Calculated properties

We ran r2SCAN+rVV10 on CdP2 (100) [Pna21]/Na2S5 (001) [Pnma] and found that its separation work is 0.466 J/m², its shortest nearest-neighbor distance across the interface is 2.62 Å and its potential step due to the interface dipole is 0.875 eV.
When HfSe3 (001) [P21/m]/LaAsTe (001) [Pnma] is calculated with r2SCAN+rVV10, the separation work is 0.655 J/m², the shortest nearest-neighbor distance across the interface is 3.09 Å and the potential step due to the interface dipole is 1.14 eV.
When MgTe/InSb on MgTe(110) is calculated with HSE06 + spin-orbit coupling (remark: this method failed a lab check: barrier for electrons), the CBO (InSb − MgTe) is -1.26 eV.
When P63/mmc PdTe(10-10) on P63/mmc LaSeF(10-10), fit 3 is calculated with r2SCAN+rVV10 with HSE06 band edges (remark: this method failed a lab check: a barrier's change between two metals on one substrate), the Schottky barrier height for electrons is 1.86 eV and the Schottky barrier height for holes is 0.591 eV.
When LaBi (100) [Fm-3m]/Cs2ZrCl6 (100) [Fm-3m] is calculated with r2SCAN+rVV10 with HSE06 band edges (remark: this method failed a lab check: a barrier's change between two metals on one substrate), the Schottky barrier height for electrons is 1.06 eV and the Schottky barrier height for holes is 3.86 eV.
We ran r2SCAN+rVV10 with HSE06 band edges on HfO2 (111) [Fm-3m]/GaN (0001)B [P63mc], fit 3 and found that its VBO (HfO2 − GaN) is -0.708 eV and its CBO (HfO2 − GaN) is 1.52 eV. As measured, the interface of GaN with HfO2 has a valence band offset of 0.3 eV (in size) and a conduction band offset of 1.7 eV (HfO2's edge is the higher, ALD HfO2, XPS).
When Mo2GaC (0001) [P63/mmc]/Th3N4 (0001) [R-3m] is calculated with r2SCAN+rVV10 with HSE06 band edges (remark: this method failed a lab check: a barrier's change between two metals on one substrate), the Schottky barrier height for electrons is 0.472 eV and the Schottky barrier height for holes is 1.76 eV.
When ZrSiS (001) [P4/nmm]/TlInTe2 (100) [I4/mcm], fit 2 is calculated with r2SCAN+rVV10 with HSE06 band edges (remark: this method failed a lab check: a barrier's change between two metals on one substrate), the Schottky barrier height for electrons is 0.0338 eV and the Schottky barrier height for holes is 0.879 eV.
When SrMgAg2 [P63/mmc] is calculated with MS2, the formation energy from the elements is -0.20 eV/atom.
We ran r2SCAN+rVV10 on TlBiS2 (01-12) [R-3m]/MgGeP2 (110) [I-42d] and found that its separation work is 0.764 J/m², its shortest nearest-neighbor distance across the interface is 2.29 Å and its potential step due to the interface dipole is -0.175 eV.
When the (105) surface of orthorhombic LaPtGe2 (lanthanum platinum germanide) [Immm, No. 71] is calculated with DFT (r2SCAN), the vacuum work function is 3.66 eV.
When LuCoSn [Pnma] is calculated with DFT (r2SCAN), the maximum local magnetic moment is 1.50 μB, the saturation magnetization is 0.00 T, the spin polarization ratio at the Fermi energy (absolute value) is 0.00 % and the E(lowest non-FM order) − E(FM) is -62 meV per magnetic atom.
When ScPtSb (110) [F-43m]/BaTiO3 (110) [P4mm], fit 2 is calculated with r2SCAN+rVV10 with HSE06 band edges, the VBO (ScPtSb − BaTiO3) is 3.33 eV and the CBO (ScPtSb − BaTiO3) is 0.821 eV.
When the Al0.1875Ga0.8125As0.4375P0.5625/Al0.25Ga0.75As interface, coherently strained to (001)-oriented GaAs is calculated with HSE06 + spin-orbit coupling, the CBO (Al0.25Ga0.75As − Al0.1875Ga0.8125As0.4375P0.5625) is -0.0281 eV, the VBO (Al0.1875Ga0.8125As0.4375P0.5625 − Al0.25Ga0.75As) is -0.127 eV, the calculated energy gap of Al0.1875Ga0.8125As0.4375P0.5625 is 1.78 eV and the calculated energy gap of Al0.25Ga0.75As is 1.62 eV.
When MoTeSe on MoSe2 is calculated with r2SCAN+rVV10 with HSE06 band edges (remark: this method failed a lab check: barrier for holes), the VBO (MoSe2 − MoTeSe) is 0.131 eV.
When the In0.5Al0.5Sb/Al0.5Ga0.5Sb interface, coherently strained to (001)-oriented In0.5Al0.5Sb is calculated with HSE06 + spin-orbit coupling, the CBO (Al0.5Ga0.5Sb − In0.5Al0.5Sb) is -0.0863 eV, the VBO (In0.5Al0.5Sb − Al0.5Ga0.5Sb) is -0.150 eV, the calculated energy gap of In0.5Al0.5Sb is 1.01 eV and the calculated energy gap of Al0.5Ga0.5Sb is 0.771 eV.
When MgMoN2 (0001) [P63/mmc]/Li2O (111) [Fm-3m] is calculated with r2SCAN+rVV10, the separation work is 2.83 J/m², the shortest nearest-neighbor distance across the interface is 1.86 Å and the potential step due to the interface dipole is 2.82 eV.
We ran HSE06 + spin-orbit coupling on the GaSb/In0.625Ga0.375As0.625Sb0.375 interface, coherently strained to (001)-oriented GaAs0.375Sb0.625 and found that its CBO (In0.625Ga0.375As0.625Sb0.375 − GaSb) is -0.755 eV, its VBO (GaSb − In0.625Ga0.375As0.625Sb0.375) is 0.345 eV, its calculated energy gap of GaSb is 0.696 eV and its calculated energy gap of In0.625Ga0.375As0.625Sb0.375 is 0.286 eV.
We ran r2SCAN+rVV10 on Ba3As14 (011) [P21/c]/WSe2 (0001) [P63/mmc] and found that its separation work is 0.0220 J/m², its shortest nearest-neighbor distance across the interface is 3.16 Å and its potential step due to the interface dipole is -0.402 eV.
We ran r2SCAN+rVV10 on LuS (100) [Fm-3m]/W (110) [Im-3m] and found that its separation work is 2.39 J/m², its shortest nearest-neighbor distance across the interface is 2.68 Å and its contact potential difference (CPD) is -2.53 eV.
When R-3c TeO3(01-12) on I-42d CuInSe2(101) is calculated with r2SCAN+rVV10, the separation work is 1.41 J/m², the shortest nearest-neighbor distance across the interface is 1.79 Å and the potential step due to the interface dipole is 3.17 eV.
When Fm-3m Ag(111) on R-3c AlF3(01-12) is calculated with r2SCAN+rVV10 with HSE06 band edges (remark: this method failed a lab check: a barrier's change between two metals on one substrate), the Schottky barrier height for electrons is 1.87 eV and the Schottky barrier height for holes is 8.87 eV.
When Ir2HfSi [Cmcm] is calculated with DFT (r2SCAN), the magnetic moment is 0.00 μB/atom.
When Ir (111) [Fm-3m]/Al (111) [Fm-3m] is calculated with r2SCAN+rVV10, the separation work is 5.84 J/m², the shortest nearest-neighbor distance across the interface is 2.53 Å and the contact potential difference (CPD) is 1.44 eV.